DFT results

Crystal  Symmetry  System  Method  Remark  Result
hydrogen interstitial (H_i) in amorphous SnO2  -  sample #4, 156 atoms  HSE06 (relaxed in HSE06)  a learned potential made the glass; not checked against measurements; the RPA puts such levels lower in energy  (+1/-1) CTL below the CBM (minimum-energy site for each charge, hydridic H only at -1) -1.13 eV; energy separation E_C − E_T for the +1/-1 transition between the lowest-energy sites of the two charge states -0.51 eV
an interstitial O2 molecule in amorphous In-Zn oxide (In:Zn = 1:3)  -  at a site beside a void where it rests at charge 0 as a triplet O2 molecule, with O bonded to Zn at 2.45 Å, In at 2.46 Å, and O bonded to Zn at 2.34 Å  r2SCAN  a learned potential made the glass; not checked against measurements, and a related check on crystals missed; one site in one model; in a larger cell the conduction band may take its electrons  (2-/1-) thermodynamic transition level below the conduction band edge 0.08 eV
interstitial hydrogen in amorphous indium tungsten oxide (In:W = 5:1)  -  sample #3, 165 atoms  DD-PBE0  a learned potential made the glass; not checked against measurements  (+1/-1) CTL below the CBM (minimum-energy site for each charge, hydridic H only at -1) -0.21 eV; energy separation E_C − E_T for the +1/-1 transition between the lowest-energy sites of the two charge states 0.28 eV
V_O defect in amorphous In-Ga-Zn oxide, In/Ga/Zn = 1/2/1  -  mean across 5 O positions with 1 In/1 Ga/1 Zn coordination  HSE06  a learned potential made the glass; not checked against measurements; the RPA puts such levels lower in energy  (0/2+) thermodynamic transition level below the conduction band edge 0.28 eV; thermodynamic transition level ε(+2/0) measured downwards from the CBM, after any downhill hop in each charge state 0.04 eV; E_c − E_t(+2/0), both charges kept at one site 0.43 eV
monoclinic hafnium oxide  -  Fe interstitial (Fe(i))  HSE06  a lower state may be missing; less sure for a partly filled d or f shell; a charge may not be stable; the host's gap may be too narrow; this method missed its lab check  (2-/1-) thermodynamic transition level below the conduction band edge 0.03 eV
self-trapped holes (a peroxide at charge +2) in amorphous In-Ga-Zn oxide (In:Ga:Zn = 2:1:2)  -  on atoms within a few Å of an O site at the valence band maximum, originally bonded to Zn at 1.91 Å, Zn at 1.95 Å, In at 2.04 Å and Zn at 2.22 Å  r2SCAN  a learned potential made the glass; not checked against measurements, and a related check on crystals missed; a single hole may be bound too weakly; one site in one model; the holes would rather be in the valence band  (1+/2+) thermodynamic transition level below the conduction band edge 1.34 eV; (1+/2+) thermodynamic transition level above the valence band edge -0.06 eV
interstitial O in amorphous In-Ga oxide (In:Ga = 3:1)  -  at a site where it rests at charge 0 as a peroxide ion, with O bonded to In at 2.11 Å, In at 2.13 Å, and O bonded to In at 2.12 Å, Ga at 2.14 Å  HSE06  a learned potential made the glass; not checked against measurements, and a related check on crystals missed; a single hole may be bound too weakly; one site in one model; includes a lasting rearrangement of the glass  (1-/0) thermodynamic transition level below the conduction band edge 0.62 eV; (2-/1-) thermodynamic transition level below the conduction band edge 1.02 eV; (1-/0) thermodynamic transition level above the valence band edge 1.64 eV; (2-/1-) thermodynamic transition level above the valence band edge 1.23 eV
tetragonal lead titanate  P4mm, #99  P substitutional on Ti (P(Ti))  DD-RSH-CAM  this method missed its lab check  (1-/0) thermodynamic transition level below the conduction band edge 0.25 eV